Simulation summary

formula; space group; theory; theoretical Eg [eV]
Ba2InO3Br; #129; GW (G0W0 from r²SCAN); 3.7